Calculated properties

Formula & Space group & System & Functional & Remark & Result \\
\hline
Ru & P6₃/mmc & Mn substituting for Ru at the (101̄1) coherent twin boundary & RPBE on r2SCAN geometries & not checked against measurements & segregation energy (on the tighter site in the fault plane, negative if bound) -0.236 eV \\
SiC & F4̄3m & In substituting for Si at an intrinsic stacking fault (ISF) on (111), q = -1 & r2SCAN (VASP) & not checked against measurements; uncertain by about 0.01 eV from the potential step across the fault & segregation energy (on the site nearest the fault plane, negative if bound, from the side of the polar fault on which the guest's energy is lower) 0.034 eV; segregation energy (on the lowest site near the fault, negative if bound, from the side of the polar fault on which the guest's energy is lower) -0.043 eV \\